Task: estimate the r2SCAN result for YTiNi (P4/nmm).
Answer: interband ε_2 at 0.5 eV 34, interband ε_2 at 0.75 eV 17, interband ε_2 at 1 eV 21, interband ε_2 at 1.25 eV 25, interband ε_2 at 1.5 eV 24 and interband ε_2 at 2 eV 17

Task: estimate the r2SCAN result for ZrTi2 (Cmcm).
Answer: interband ε_2 at 0.5 eV 52, interband ε_2 at 0.75 eV 58, interband ε_2 at 1 eV 50, interband ε_2 at 1.25 eV 38, interband ε_2 at 1.5 eV 34 and interband ε_2 at 2 eV 30